Simulation summary

## Pt3Au (space group Pmmm), neutral Au-on-Pt antisite (next to 2 Au and 10 Pt), 32-atom cell, Pt-rich
DFT (r2SCAN) results
defect formation energy: -0.12 eV

## Rb<sub>2</sub>K<sub>2</sub>RhO<sub>4</sub> (space group C2/m, No. 12)
DFT (r2SCAN) results
lattice constant a: 9.073 Å
lattice constant b: 6.381 Å
lattice constant c: 6.382 Å

## PtAg<sub>2</sub>(10-11) slab (space group P-3m1, No. 164), film thickness 9.2 Å
EAM (force field) results
surface energy: 1.48 J/m2

## germanium(IV) oxide(0 0 1) slab (space group C2/m, No. 12), film thickness 19.6 Å
r2SCAN+rVV10 results
remark: doubtful: the cell isn't fully relaxed
surface energy: 0.94 J/m2

## CuFeCoSn<sub>2</sub> (space group Pmma, No. 51)
vdW-DF2 results
net moment: 0.29 μB/atom

## chalcopyrite silver indium ditelluride, tungsten substituting for indium, on 1 of 8 sublattice sites
hybrid DFT (HSE06) results
calculated widest gap near the Fermi level: 0.349 eV
calculated gap between filled and empty levels: 0.349 eV
net spin moment of the cell: 1 μB
largest spin moment on one atom: 0.731 μB
experiment: undoped AgInTe2 (chalcopyrite, I-42d): band gap = 0.96 eV

## FeZrBr6 (space group C2/m), S substituting for Br (site 2 of 2), 1 in 24
r2SCAN+rVV10 results
net spin moment of the cell: 0.999 μB

## BaMnRuP<sub>2</sub>(1 0 0) slab (space group I-4m2, No. 119), film thickness 5.8 Å
WC results
work function: 3.24 eV

## Ca<sub>6</sub>CoNiMn<sub>2</sub>O<sub>12</sub> (space group R32, No. 155)
PBEsol+U results
remark: not the ground state
largest spin moment on one atom: 2.562 μB

## TaMoSe4 (space group Pmma)
HSE06+D3(BJ) results
remark: doubtful: it includes the strain energy of another functional's geometry
energy of formation: -0.81 eV/atom

## Ga<sub>2</sub>AlN<sub>2</sub>P(1 0 0) slab (space group Imm2, No. 44), film thickness 5.1 Å
r2SCAN+SOC results
ionization energy: 5.57 eV

## Ga<sub>2</sub>TeSe (space group Pnma, No. 62)
PBEsol+D3 results
remark: doubtful: the cells may be in different spin or electronic states, so their differences needn't come from the stated change
mean electron mass: 0.37 m_e

## ZnInF<sub>5</sub> (space group C2/c, No. 15)
DFT (r2SCAN) results
lattice constant a: 8.702 Å
lattice constant b: 6.498 Å
lattice constant c: 7.307 Å

## BeCd<sub>3</sub>Te<sub>4</sub>(1 0 0) slab (space group I-42m, No. 121), film thickness 12.5 Å
WC results
calculated smallest direct gap: 0.723 eV

## Ti4Co3IrAs4 (space group P-43m)
SevenNet-l3i5+D3(BJ) (machine-learned potential) results
shear modulus (Hill average): 42.51 GPa
Young's modulus (Hill average): 116.2 GPa
highest zone-centre vibration of the computed cell: 316.2 cm⁻¹
energy of mixing from TiIrAs and TiCoAs in the F-43m structure: 2.674 meV/atom
Poisson's ratio (Hill average): 0.367
longitudinal speed of sound in a polycrystal: 5.091 km/s

## TiSnPt<sub>2</sub>Se<sub>8</sub> (space group P3m1, No. 156), neutral titanium-on-platinum antisite defect (site 1 of 2), vs. pure elements, 36 atoms/cell
rVV10 results
defect formation energy: -1.44 eV

## Mg<sub>3</sub>Zn<sub>3</sub>S<sub>4</sub>Se<sub>2</sub> (space group P3m1, No. 156)
DFT (PBEsol) results
bulk modulus: 62 GPa

## Al2Te2Se (space group I41md)
DFT (r2SCAN) results
energy of formation: -0.64 eV/atom

## NbNi<sub>2</sub>Al<sub>3</sub> (space group P4/mmm, No. 123)
DFT (PBEsol) results
lowest optical phonon at the zone centre (negative if imaginary): 129.2 cm⁻¹

## TiNbMo<sub>4</sub>Ru<sub>2</sub>(11-20) slab (space group R-3m, No. 166), film thickness 4.4 Å
hybrid DFT (HSE06) results
work function: 4.39 eV

## PbGeSi<sub>14</sub>C<sub>4</sub> (space group P1, No. 1)
MS1 results
remark: doubtful: it includes the strain energy of another functional's geometry
energy of mixing from GeSi7C2 and PbSi7C2 in the Cm structure: 0.446 meV/atom

## Ag<sub>2</sub>CdSnS<sub>3</sub>Se (space group Cm, No. 8), chlorine substituting for sulfur (site 1 of 2), 16.7% Cl substitution
hybrid DFT (HSE06) results
remark: doubtful
calculated widest gap near the Fermi level: 0.361 eV

## TiSbP<sub>3</sub> (space group Pm, No. 6)
SevenNet-0 (machine-learned potential) results
highest zone-centre vibration of the computed cell: 366.1 cm⁻¹

## SnGe4Si7 (space group Cm)
PET-OMat-S (machine-learned potential) results
volume: 22.6 Å³/atom

## Sc<sub>4</sub>SbS<sub>2</sub> (space group Cmcm, No. 63)
PET-MAD-S 1.6 (machine-learned potential) results
energy of formation: -1.60 eV/atom

## CaCu<sub>2</sub>O<sub>3</sub> (space group Pmmn, No. 59), nitrogen substituting for oxygen (4-fold site), on 1 of 24 sublattice sites
DFT (r2SCAN) results
density of states within about 0.4 eV of the Fermi level: 0.275 states/eV per atom

## La4Cu3S4O4 (space group Fmm2)
vdW-DF-cx+U results
density of states within about 0.4 eV of the Fermi level: 0.387 states/eV per atom

## SrCaS<sub>2</sub>O<sub>8</sub> (space group P-3m1, No. 164), chlorine substituting for oxygen (1-fold site), on 1 of 24 sublattice sites
r2SCAN+D3(BJ)-ATM results
net spin moment of the cell: 1 μB
largest spin moment on one atom: 0.262 μB

## Sr<sub>6</sub>Te<sub>5</sub>Se (space group C2/m, No. 12)
BEEF-vdW results
hole mass (harmonic mean over directions): 0.386 m_e

## ScHfPt4Si2 (space group Amm2), Ge substituting for Si (next to 3 Hf and 6 Pt), 25% Ge
r2SCAN+SOC results
density of states within about 0.4 eV of the Fermi level: 0.311 states/eV per atom

## SrCa<sub>3</sub>Ag<sub>4</sub> (space group Pmm2, No. 25), neutral strontium vacancy, vs. pure elements, 32 atoms/cell
hybrid DFT (HSE06) results
remark: doubtful: it includes the strain energy of another functional's geometry
defect formation energy: 1.77 eV

## WPd<sub>6</sub>In (space group P4/mmm, No. 123)
r2SCAN-L results
density of states within about 0.4 eV of the Fermi level: 0.684 states/eV per atom